DFT results

## Ga3AlSb2As2 (Pm)
DFT (PBEsol) results
average distance d_avg from Sb to the 4 nearest atoms: 2.629 angstrom